Calculated properties

| compound | space group | system | functional | remark | result |
|---|---|---|---|---|---|
| intermetallic Fe2PtPd3Ir2 | Pmmm | - | PBEsol+DMFT | - | largest lasting moment of a d shell in the paramagnet 2.625 μB; largest instantaneous moment of a d shell 2.844 μB |
| intermetallic RhCo6Al | P-6m2 | - | PBEsol+DMFT | - | largest lasting moment of a d shell in the paramagnet 0.606 μB; largest instantaneous moment of a d shell 1.568 μB; mass enhancement of the quasiparticles 1.923 |
| Zr3Rh2PdAl3 | P-62m | - | PBEsol+DMFT | - | largest lasting moment of a d shell in the paramagnet 0.041 μB; largest instantaneous moment of a d shell 1.220 μB; mass enhancement of the quasiparticles 1.022 |
| intermetallic Sc3Fe2Mn6Ni | R-3m | - | PBEsol+DMFT | - | largest lasting moment of a d shell in the paramagnet 0.857 μB; largest instantaneous moment of a d shell 2.177 μB; mass enhancement of the quasiparticles 1.864 |
| Mn2Rh3Sb | P-3m1 | - | PBEsol+DMFT | - | largest lasting moment of a d shell in the paramagnet 3.955 μB; largest instantaneous moment of a d shell 4.051 μB |
| SrRhNiBiSb | P4/nmm | +6.75% shear strain between [100] and [001] | PBEsol+DMFT | - | largest lasting moment of a d shell in the paramagnet 0.111 μB; largest instantaneous moment of a d shell 1.130 μB; mass enhancement of the quasiparticles 1.170 |
| ruthenium tungsten oxide (RuWO5) | C2/c | - | PBEsol+DMFT | - | largest lasting moment of a d shell in the paramagnet 0.116 μB; largest instantaneous moment of a d shell 1.342 μB; mass enhancement of the quasiparticles 1.111 |
| tantalum manganese oxide (Ta3MnO8) | Cm | - | PBEsol+DMFT | not the ground state | largest lasting moment of a d shell in the paramagnet 4.813 μB; largest instantaneous moment of a d shell 4.832 μB |